At the ωB97X-D3(BJ) level, the vapor-phase conversion of NbBr₅ and SiH₂Cl₂ into NbHBr₄ and SiHBrCl₂ by exchange of ligands shows a length of the reacting Nb–Br bond in the first reactant of 2.45 angstrom, a Mayer's bond order for the reacting niobium-bromine bond in the first-listed reactant of 1.16, a Hirshfeld partial charge on the Nb atom of the first reactant of 0.61 e, a d(Si–H) of the reacting bond in the second reactant of 1.47 angstrom, a Mayer bond order of the second reactant's reacting silicon–hydrogen bond of 0.94 and a charge on the silicon centre in the second reactant by Hirshfeld partitioning of 0.35 e.